Simulation summary

With r2SCAN on HSE06 geometries, we obtain for the N-Y pair (N_O–Y_Zr) in baddeleyite (ZrO₂) (charge +3, spin 1/2, on the O site with 3 Zr at a mean 2.09 Å, about C1 symmetry, nucleus: Zr with 7 O at 2.02 to 2.31 Å and 1 N at 2.62 Å, 2.62 Å from the atom with the most spin) (remark: the isotropic part lacks core polarization; in a test radical the isotropic part was over 25% off the all-electron value) an axial ⁹¹Zr hyperfine coupling b (A∥ = a + 2b) of -1.04 MHz.
Calculations on the Al-La pair (Al_Hf–La_Hf) in HfZrO₄ [Pc, #7] (polar orthorhombic phase, Hf and Zr in alternate (001) planes, charge -1, spin 1/2, about C1 symmetry, nucleus: Zr with 7 O at 2.02 to 2.28 Å, 2.28 Å from the atom with the most spin) with DFT-HSE06 (remark: this charge is never the stable one; the isotropic part lacks core polarization) yield an axial ⁹¹Zr hyperfine coupling b (A∥ = a + 2b) of 0.34 MHz.